formula, symmetry, case, theory, surface energy [J/m²]
(11-20)-oriented Sr3SSe2 surface, P-3m1, d_slab = 10.8 Å, hybrid DFT (HSE06), 0.80
(10-11)-oriented α-rhombohedral boron surface, -, d_slab = 12.0 Å, CHGNet 0.3.0 (machine-learned potential), 1.09